Calculated properties

HfMoSn3Se10 (Cm) / TM (remark: doubtful: it includes the strain energy of another functional's geometry) / E_f: -0.59 eV per atom
Nb5Te4 (I4/m), Mn at the Nb position (7-fold site), 1 in 15 / vdW-DF2 / density of electronic states g(E) within roughly 0.4 eV on either side of the Fermi level: 0.564 states/eV per atom / spin polarisation in the vicinity of the Fermi level: -0.92 % / total spin magnetic moment of the cell: 3.518 μB / largest local spin magnetic moment μ_spin: 3.626 μB
Pt9Zn2Sn (P4/mmm), neutral interstitial C, 24-atom cell / DFT (LDA) / density of electronic states g(E) within roughly 0.4 eV on either side of the Fermi level: 0.542 states/eV per atom
Y4Zn3Sn (R-3m), Cd at the Sn position, 25% Cd / r2SCAN+D3(BJ)-ATM / density of electronic states g(E) within roughly 0.4 eV on either side of the Fermi level: 0.649 states/eV per atom
YAuSi (P31m), neutral vacancy on the Y sublattice, 27-atom cell / TM / density of electronic states g(E) within roughly 0.4 eV on either side of the Fermi level: 0.361 states/eV per atom
Ge7Si5C4 (P1), P at the C position (site 1 of 4), 1 in 8 / hybrid DFT (HSE06) (remark: doubtful: it includes the strain energy of another functional's geometry) / substitutional energy: -1.23 eV
TiCu2 (Fd-3m), Ta at the Ti position, 1 in 8 / DFT-PBEsol / density of electronic states g(E) within roughly 0.4 eV on either side of the Fermi level: 1.104 states/eV per atom / spin polarisation in the vicinity of the Fermi level: 30.84 % / largest local spin magnetic moment μ_spin: 1.221 μB
Hf6CuAs2 (P-62m) / DFT-PBEsol / cell volume per atom: 18.5 A^3/atom
CoPt, (001) film, about 7 Å thick, with Rh for the outermost Pt / DFT (r2SCAN) / work function: 4.75 eV
Ti7MoCN3 (Cm), neutral vacancy on the Ti sublattice (site 6 of 7), 36-atom cell / DFT (r2SCAN) / density of electronic states g(E) within roughly 0.4 eV on either side of the Fermi level: 0.547 states/eV per atom
Mg3ScZr2 (C2/m), neutral Mg vacancy (next to 6 Mg, 4 Sc and 2 Zr), 36-atom cell, from the pure elements / DFT (r2SCAN) / defect formation energy: 1.72 eV
TlInSe (C2/m), (100) slab, 5.4 Å film / DFT (r2SCAN) / surface energy per unit area: 0.17 J m-2
Nb3In (P4/mmm), (110) slab, 7.2 Å film / optB86b-vdW (remark: doubtful: it includes the strain energy of another functional's geometry) / surface energy per unit area: 2.07 J m-2
HfZr3Ir4Ni4 (Cm) / AM05 (remark: doubtful: it includes the strain energy of another functional's geometry) / mixing energy relative to HfIrNi and ZrIrNi in the Cmcm structure: 0.493 meV atom⁻¹
In2Al2AsSb3 (P3m1), neutral Sb on the In site (next to 4 Sb), 32-atom cell, from the pure elements / hybrid DFT (HSE06) (remark: doubtful: it includes the strain energy of another functional's geometry) / defect formation energy: 1.73 eV
Y4Zn3Al (Pmmm), Hf at the Y position (next to 2 Al and 6 Zn), 1 in 16 / r2SCAN+SOC / substitutional energy: 0.73 eV